Computed values

PbCaBa$_{2}$F$_{8}$ [P4/mmm, tetragonal] / r2SCAN meta-GGA / static dielectric constant κ: 14.5
MoTl$_{2}$O$_{4}$ [Fd$\bar{3}$m, cubic] / r2SCAN meta-GGA / frequency of the highest optical mode at q = 0 neglecting LO–TO splitting: 889 cm⁻¹
KSbCl4 [Cmc21] / HSE06 hybrid DFT / computed band gap E$_{g}$: 1.63 eV
RbCsSiTe$_{3}$ [C2/m, monoclinic] / r2SCAN+rVV10 / formation energy from the elements: -0.82 eV per atom
TlC$_{2}$O$_{2}$ [C2/m, monoclinic] / r2SCAN+rVV10 / static dielectric constant κ: 14.0
Cu$_{3}$LaSe$_{3}$ [P$\bar{3}$1m, trigonal] / HSE06 hybrid DFT / computed band gap E$_{g}$: 2.00 eV
Al$_{2}$ZnAs$_{4}$ [P2$_{1}$, monoclinic], temperature: 300, bands: hse06, carriers: holes, doping: 19 / strained cells' levels (r2SCAN, without spin-orbit coupling) / valence-band deformation potential: 1.4 eV
LaMgAlB3 [P4/mmm] / a learned potential, on a structure that the potential relaxed and DFT didn't / equilibrium volume V$_{0}$ from ML force field relaxation only (no DFT relaxation): 15.38 Å³ per atom / E$_{f}$ (MLIP energy and geometry, not DFT-relaxed): -0.383 eV per atom / MLIP energy above competing phases (MLIP-relaxed structure, no DFT relaxation): 93 meV/atom